Calculated properties

According to r2SCAN, magnesium on the indium site (Mg_{In}) in Au6In in P4/mmm, #123 (substituted fraction x = 1/4) has a substitution energy of -1.16 eV.

At the PBEsol level, the (010) surface of Ba2SrAl2As4 in C2/m (4.2 Å film) shows an ionization energy of 3.40 eV.